Simulation summary

Formula  Symmetry  Case  Method  Remark  Result
gaseous WF3  -  name: tungsten trifluoride  CCSD(T)//ωB97X-D3(BJ)  not checked against measurements  anion vertical detachment energy 1.37 eV
LiAu<sub>3</sub>Sn<sub>4</sub>  P6<sub>3</sub>mc  r2SCAN-optimized geometry  r2SCAN + SOC  -  ballistic conductance per area (across the (0001) plane) 0.220 ×10¹⁵ S/m²; ballistic conductance per area (across the (10-10) plane) 0.404 ×10¹⁵ S/m²; ballistic conductance per area (across the (11-20) plane) 0.410 ×10¹⁵ S/m²; ballistic conductance per area (across the (10-11) plane) 0.403 ×10¹⁵ S/m²
methylated amorphous SiO2 (a model of SiOCH), with 2.8 Si-CH3 and 1.4 OH per nm²  -  reaction O-H* + Ru(dmbd)(CO)3 → O-Ru(CO)3(dmbd·H)* (Ru(dmbd)(CO)3 = tricarbonyl(2,3-dimethylbutadiene)ruthenium) at a full inhibitor layer of bis(dimethylamino)dimethylsilane (bound by SiMe2(NMe2)2 + H* → SiC4H12N* + C2H7N; 0.7 per nm²), 1.45 nm² cell, gas at 10 Pa  transition-state theory on ωB97M-V//r2SCAN+rVV10  not checked against measurements; one patch of a glass that a learned potential made; the slab may have a lower form; with estimated vibrations  log10 of the rate constant of the reaction from the adsorbed state in s⁻¹ (250 °C) -19.3
hexagonal GaN  -  V<sub>Ga</sub> center, ground-state configuration in each charge state  hybrid DFT (HSE06)  not checked against measurements  change in formation energy at a hydrostatic volume change of -1.5% (charge -1, Fermi level at the valence band top) 56 meV; change in formation energy at a hydrostatic volume change of +1.5% (charge -1, Fermi level at the valence band top) -73 meV; change in formation energy at -2% biaxial strain in the (001) plane (charge -1, Fermi level at the valence band top) -51 meV; change in formation energy at +2% biaxial strain in the (001) plane (charge -1, Fermi level at the valence band top) -256 meV; change in formation energy at -1% strain under uniaxial stress along [100] in the most favourable orientation (charge -1, Fermi level at the valence band top) -38 meV; change in formation energy at +1% strain under uniaxial stress along [100] in the most favourable orientation (charge -1, Fermi level at the valence band top) -51 meV
gas-phase dissociative ionization e⁻ + Sb(vinyl)3 → Sb(vinyl)2 + C2H3⁺ + 2 e⁻  -  -  PBE0-D3(BJ)//ωB97X-D3(BJ)  not checked against measurements  thermochemical threshold energy at 0 K 11.30 eV
a-In–Ga–Zn–O with cation ratio In:Ga:Zn = 2:3:1  -  O atom (bonded to 3 In; 3.55 Å from the defect) at an O vacancy (charge 0; the missing O was bonded to 1 In and 3 Ga; nearest metals In at 1.8 Å, Ga at 2.0 Å, Ga at 2.3 Å, Ga at 2.3 Å and Zn at 3.5 Å)  DFT (r2SCAN)  such values missed their lab check; a learned potential made the glass  quadrupole coupling C_Q of ¹⁷O 5.23 MHz; field-gradient asymmetry η 0.21
gaseous AlBr2I  -  name: dibromoiodoaluminium  CCSD(T)//ωB97X-D3(BJ)  -  vertical ionization energy 10.14 eV; adiabatic ionization energy 9.88 eV
second transition state in the aqueous cleavage of the Si-H bond of Si(SiH3)2(OH)-H (a cluster model of silicon) by water  -  3 further explicit waters, in pure water, associative path; at this point: Si-H breaks and H transfer  ωB97M-V/SMD//B3LYP-D4  -  Si-H Wiberg bond order (bond to the leaving group) 0.41; intrinsic atomic orbital charge on the central Si 0.95 e; intrinsic atomic orbital charge on the leaving H -0.33 e
Si dangling bond with mixed back-bonding (two O, one Si) near SiO<sub>2</sub>-covered Si(110)  -  1.4 Å into the amorphous SiO2 from interface 1, total charge 0, reaction: Si-H → bare Si + H on a nearby anion  RPBE + transition-state theory with a kT/h prefactor  one path at one site in one model; the same calculation in HSE06 missed its lab check  log10 of the zero-point-corrected forward rate per second (at 125 °C) -25.7; log10 of the zero-point-corrected forward rate per second (at 400 °C) -9.7; log10 of the zero-point-corrected reverse rate per second (at 125 °C) 4.2; log10 of the zero-point-corrected reverse rate per second (at 400 °C) 8.0
wurtzite AlN alloyed with Gd at 8.33% of the cation sites  -  (0001) growth plane, -3% biaxial strain, disorder represented by a single quasi-random Al<sub>44</sub>Gd<sub>4</sub>N<sub>48</sub> supercell  r2SCAN+rVV10  -  mean Born effective charge of Al (perpendicular to c) 2.56 e; mean Born effective charge of Al (along c) 2.69 e; mean Born effective charge of Gd (perpendicular to c) 3.23 e; mean Born effective charge of Gd (along c) 3.31 e; mean Born effective charge of N (perpendicular to c) -2.61 e; mean Born effective charge of N (along c) -2.74 e
α-BeO  -  Sb<sub>Be</sub> center  hybrid DFT (HSE06)  a charge may not be stable; the host's gap may be too narrow  transition level above valence band (+3/+2) 2.84 eV; transition level below conduction band (+3/+2) 6.73 eV; transition level above valence band (+2/+1) 3.05 eV; transition level below conduction band (+2/+1) 6.52 eV; transition level above valence band (-1/-2) 7.47 eV; transition level below conduction band (-1/-2) 2.09 eV
*POF<sub>3</sub> → *PF<sub>3</sub> + *O over Rh(111)  -  -  RPBE//rev-vdW-DF2  the reactant is unbound in this method, so this means little  activation barrier from the adsorbed reactant 0.09 eV
Pt_ad on free-standing ML InSe  -  -  r2SCAN+rVV10 + SOC  such values missed their lab check  transition level above valence band (+1/0) 0.03 eV; transition level below conduction band (+1/0) 2.02 eV; transition level relative to the vacuum level (+1/0) -6.21 eV; transition level above valence band (0/-1) 2.11 eV; transition level below conduction band (0/-1) -0.06 eV; transition level relative to the vacuum level (0/-1) -4.13 eV
bare monoclinic ZrO2(001)  -  surface Zr atom (bonded to 6 O; 1.1 Å below the surface's top heavy atom; one of 4 alike)  PBEsol ΔSCF on r2SCAN+rVV10 geometries  its lab check passed, but had no case like this; the surface is metastable, as it has a lower form; less sure for a transition metal in a compound  core-level Zr 3d5/2 binding-energy shift (relative to the substrate's own line) -0.12 eV
polar Pca2₁ HfO<sub>2</sub> containing Cd on 9.38% of cation sites together with compensating O-site vacancies on 4.69% of O sites  -  zero stress, single Hf<sub>29</sub>Cd<sub>3</sub>O<sub>61</sub> SQS, single domain, axis 1 ∥ long axis, axis 3 ∥ P (fluorite reference)  DFT (r2SCAN)  not checked against measurements  piezoelectric constant e33 -0.98 C/m²; piezoelectric constant e31 -0.10 C/m²; piezoelectric constant e32 -1.55 C/m²; piezoelectric constant e15 0.53 C/m²; piezoelectric constant e24 0.69 C/m²
bare monoclinic HfO2(-111)  -  one impact of a neutral 25 eV Ar atom, incident along the normal, on a line that passes 0.83 Å from O 1.0 Å below the top and 1.46 Å from Hf 1.5 Å below the top, slab at 0 K, at the moment of the greatest force on the projectile  r2SCAN+rVV10 on r2SCAN geometries  not checked against measurements; one trajectory, not a mean  potential energy (relative to the slab at rest and the projectile far away) 13.90 eV
diamond cubic Si  -  As<sub>Si</sub>-V<sub>Si</sub> pair, charge 0, spin 1/2, about Cs symmetry, nucleus: Si with 4 Si at 2.34 to 2.38 Å, 5.91 Å from the atom with the most spin, mean of 2 alike  PBEsol on HSE06 geometries  -  net spin on the atom (in its Voronoi cell) 0.024 electrons
half-monolayer (2×1) phase of O in triply coordinated sites on Mo(110)  -  O atom (in C6H15O3Si; bonded to C and Si; one of 2 alike) of reacted Si(OEt)4 (split into C6H15O3Si (on Mo and O) and C2H5O (on Mo)), surface concentration Γ = 0.89 nm⁻²  r2SCAN+rVV10  other products may be lower  bond length O-C 1.43 Å; bond length O-Si 1.61 Å; height above the adsorbate-free surface's top heavy atom 2.9 Å
a shorted capacitor of polar (Pca21) Hf0.5Zr0.5O2 (001) between RuAl(110) electrodes  -  8 cation planes thick, ordered alloy, CsCl-type RuAl strained to fit the film, abrupt single-domain model, polarization counted from cubic fluorite, polarized from bottom to top, with one O moved from the film's outermost layer into the electrode at the bottom interface, one per 79 Å², neutral cell  spin-polarized r2SCAN+rVV10 on geometries relaxed without spin  not checked against measurements; an unfinished lab check has two electrodes in the wrong order  energy to move that O into the electrode 2.26 eV
4H-SiC  P63mc  Pb on Si's site, 4H polytype, hexagonal (h) Si site, neutral, 1e20 defects/cm³  HSE06 (partly with r2SCAN force constants) + T-matrix and Boltzmann transport  the same calculation in r2SCAN missed its lab check; from a small supercell, whose images affect the defect strongly  mean phonon-defect scattering rate (2 THz) 6.9 ns⁻¹; mean phonon-defect scattering rate (3 THz) 290 ns⁻¹; mean phonon-defect scattering rate (4 THz) 410 ns⁻¹; mean phonon-defect scattering rate (6 THz) 71 ns⁻¹; mean phonon-defect scattering rate (8 THz) 61 ns⁻¹; mean phonon-defect scattering rate (12 THz) 74 ns⁻¹
gas-phase dissociative ionization e⁻ + Sn(NMe2) → Sn⁺ + NMe2 + 2 e⁻  -  -  PBE0-D3(BJ)//ωB97X-D3(BJ)  not checked against measurements  thermochemical threshold energy at 0 K 9.60 eV
beta-Si3N4  P63/m  As on N's site, charge -1, spin 1/2, on the N site with 3 Si at a mean 1.74 Å, about C1 symmetry, nucleus: Si with 4 N at 1.70 to 1.73 Å, 4.75 Å from the atom with the most spin  r2SCAN on HSE06 geometries  this charge is never the stable one  net spin on the atom (in its Voronoi cell) 0.019 electrons
gas-phase ligand-exchange reaction MoOCl<sub>4</sub> + Al(CH<sub>3</sub>)<sub>3</sub> → MoO(CH<sub>3</sub>)Cl<sub>3</sub> + Al(CH<sub>3</sub>)<sub>2</sub>Cl  -  -  transition-state theory with Eckart tunneling on r2SCAN-D4//ωB97X-D3(BJ)  not checked against measurements; overstated, as the saddle lies below the reactants  log10 of the rate constant in cm³ molecule⁻¹ s⁻¹ (100 °C, high-pressure limit) -11.4; log10 of the rate constant in cm³ molecule⁻¹ s⁻¹ (200 °C, high-pressure limit) -12.2; log10 of the rate constant in cm³ molecule⁻¹ s⁻¹ (300 °C, high-pressure limit) -12.8; log10 of the rate constant in cm³ molecule⁻¹ s⁻¹ (400 °C, high-pressure limit) -13.1
Al(CH<sub>3</sub>)<sub>3</sub>* → Al(CH<sub>3</sub>)<sub>2</sub>* + CH<sub>3</sub>* on Al-terminated γ-TiAl(110)  -  -  harmonic transition-state theory on r2SCAN+rVV10//rev-vdW-DF2  the same calculation in rev-vdW-DF2 missed its lab check on barriers; the slab's lower magnetic state isn't used  log10 of the forward rate constant in s⁻¹ (200 °C) 11.7; log10 of the forward rate constant in s⁻¹ (300 °C) 11.8; log10 of the forward rate constant in s⁻¹ (400 °C) 11.8; log10 of the backward rate constant in s⁻¹ (300 °C, per site at unit coverages) 12.4; log10 of the reaction probability per collision from the gas (300 °C) 0.0
4-atom rhodium cluster supported on monolayer PtSe<sub>2</sub> in the 1T phase  -  unreacted on the surface  rev-vdW-DF2  the same calculation in r2SCAN+rVV10 missed its lab check; rests on an intact structure that is metastable against reacting with the surface; the flat form isn't level  energy of the heaped or upright form less the flat-lying form -0.32 eV
5-layer stack of WS2 in AbA BcB CbC AcA CaC stacking  -  bottom-up stacking notation, uppercase anions  HSE06 on r2SCAN+rVV10 geometries  not checked against measurements  computed band gap 1.69 eV
amorphous Al2O3 with 7.2 OH per nm²  -  aniline adsorbed, 1.11 nm² cell  r2SCAN+rVV10  one patch of a glass that a learned potential made; the slab has a lower form  shortest distance from the molecule's N to the surface's Al 2.10 Å; elongation of the molecule's most stretched N-C bond on adsorption 3 %; net Bader charge of the adsorbed molecule 0.04 e
dissociative electron capture by gaseous GeFCl to give GeF⁻ and atomic chlorine  -  -  CCSD(T)//ωB97X-D3(BJ)  not checked against measurements  thermochemical threshold energy at 0 K 3.22 eV
two-atom system of uncharged Cd and Tl in free space  -  lowest electronic state found, relative to the separated-atom limit  scalar-relativistic r2SCAN  not checked against measurements  interaction energy (0.9 Å apart) 517.7 eV; interaction energy (1 Å apart) 331.2 eV; interaction energy (1.1 Å apart) 216.0 eV
one Ta atom on free-standing monolayer 1T-ZrS2 with one S vacancy in the upper face  -  where it lands from above  r2SCAN+rVV10  -  Bader charge of Ta 0.53 e; Hirshfeld moment of Ta 0.58 μB; net spin moment 1 μB; shortest Ta-S distance 2.36 Å; shortest Ta-Zr distance 2.90 Å
Ca<sub>2</sub>Ni<sub>12</sub>As<sub>7</sub>  P-6  r2SCAN-optimized geometry  LAK  -  ballistic conductance per area (across the (0001) plane) 0.606 ×10¹⁵ S/m²; ballistic conductance per area (across the (10-10) plane) 0.301 ×10¹⁵ S/m²; ballistic conductance per area (across the (11-20) plane) 0.298 ×10¹⁵ S/m²; ballistic conductance per area (across the (10-11) plane) 0.564 ×10¹⁵ S/m²
NbAs  I4<sub>1</sub>md  free-standing (001) slab, 1.18 nm thick,, 8-atomic-layer slab, asymmetric termination, ordered Cl adsorption on the Nb-terminated top side at a coverage of 8.3 × 10¹⁴ atoms/cm²  PBEsol + non-self-consistent spin-orbit coupling on rescaled r2SCAN geometries  -  density of states at the Fermi level (per atom of the conductor) 0.500 states/(eV atom)